## bilayer of GaSe-type GaInSe2 (Se-In-Ga-Se from the bottom) on GaSe-type GaInSe2 (Se-Ga-In-Se from the bottom) sliding from AbbA BccB to AbbA CaaC stacking, stacking order: bottom → top, anions: uppercase
DFT-LDA results
remark: not checked against measurements
monolayer 2D elastic constant C11: 66.6 N/m
monolayer 2D elastic constant C12: 17.5 N/m

## a bilayer of α-In2Se3-type In2S3 (fourfold side down) on α-In2Se3-type In2S3 (fourfold side up) sliding from AcBbA BcCaB to AcBbA CaAbC stacking, at -2% biaxial strain, sites lettered from the bottom, anions in capitals
rev-vdW-DF2 results
remark: not checked against measurements
monolayer 2D elastic constant C11: 85.8 N/m
monolayer 2D elastic constant C12: 36.1 N/m